First-principles data

orthorhombic silver aluminum oxide, Na atom occupying an Ag lattice site ($\mathrm{Na_{Ag}}$), 1 out of 8
functional: r2SCAN
substitutional energy: -2.85 eV